Calculated properties

SrZrO₃ (perovskite, 8 f.u.) with 1 Mg-for-Zr and 2 Nb-for-Zr substitutions, most stable configuration found, cell and ions fully relaxed, P1̄ symmetry by r2SCAN+rVV10 (remark: not checked against measurements) => average bond length dav of Sr 2.694 Å, length of the shortest bond to any strontium atom 2.475 Å, effective coordination number of Sr 8.5, maximum deviation of strontium from its ideal crystallographic position 0.25 Å, average bond length dav of Mg 2.094 Å, length of the shortest bond to any magnesium atom 2.035 Å
perovskite SrHfO₃ with 1 Hf replaced by Ce in a supercell of 8 formula units, P1̄, stress-free by r2SCAN+rVV10 (remark: not checked against measurements) => average bond length dav of Sr 2.672 Å, length of the shortest bond to any strontium atom 2.462 Å, effective coordination number of Sr 7.8, maximum deviation of strontium from its ideal crystallographic position 0.20 Å, average bond length dav of Hf 2.084 Å, length of the shortest bond to any hafnium atom 2.047 Å